DFT results

Hf2ZrTiSe8 (space group I-4); PBE0 (remark: doubtful: the step to a band edge, which was taken from another method's bands, may not hold here); calculated energy gap 1.65 eV
BeCd₃O₄ (space group P3m1); MACE-MPA-0+D3(BJ) (machine-learned potential); atomic volume 14.0 A^3/atom
LaYO₃ (space group P3m1), +1.5% biaxial strain in the (10-10) plane; HSE06@PBE; calculated energy gap 5.93 eV
Sr₂RuPbO₆ (space group P4/mmm); DFT (PBE) (remark: doubtful); magnetization M 0.28 μB per atom
SnTiO4 (space group I41/amd); r2SCAN0; calculated energy gap 5.62 eV
rock-salt MgSe (space group Fm-3m); DFT (PBE); atomic volume 20.9 A^3/atom
MgZnO2 (space group Pmc21), -2% uniaxial strain along [100]; rigid-ion Morse (force field); strain-induced change in total energy 1.441 meV per atom; uniaxial stress (tension positive) -1.970 GPa
Tl2Ba2CuO6 (space group I4/mmm), +1.5% biaxial strain in the (100) plane; DFT (PBE); magnetization M 0.01 μB per atom
w-BN; HSE06 hybrid DFT; calculated energy gap 6.65 eV [experiment: BN (hexagonal, P63/mmc): band gap = 5.8 eV (direct)]
K₂BiSbO₆ (space group R3); MACE-MPA-0 (machine-learned potential); atomic volume 16.9 A^3/atom
ScLu2AlO6 (space group P-6m2); HSEsol; calculated energy gap 4.63 eV
Sn₂As₂O₇ (space group P2₁/c); DFT (PBE); harmonic average of the effective mass of holes over crystal directions 1.754 m₀
GeSSe (space group Cc); PW91 (remark: doubtful); harmonic average of the effective mass of holes over crystal directions 0.944 m₀
InSe (space group F-43m); WC; electronic density of states near the Fermi level (within about 0.2 eV) 0.593 states/eV per atom; average vF 4.810 10⁵ m/s
HfGeZrTiO₈ (space group I4̄), +1.6% biaxial strain in the (001) plane; r2SCAN meta-GGA; harmonic average of the effective mass of holes over crystal directions 2.319 m₀; strain-induced change in total energy 7.395 meV per atom; avg. in-plane stress (+ = tension) 7.422 GPa
NaCoMnO4 (space group Pmmn); PBE+U; atomic volume 11.5 A^3/atom